[PBE0] Rh₂BiPS₂ in P2₁ (remark: doubtful: it includes the strain energy of another functional's geometry): energy of mixing from RhBiS and RhPS in the P213 structure = 113.8 meV/atom